Compound; Symmetry; Method; ρ [g cm⁻³]; Energy relative to competing phases [meV atom⁻¹]; Cohesive energy [eV/atom]; N(E_F) [per eV per atom]
CsSc11Te8Se8; R-3m; r2SCAN+rVV10; 4.44; 71; 4.83; 0.22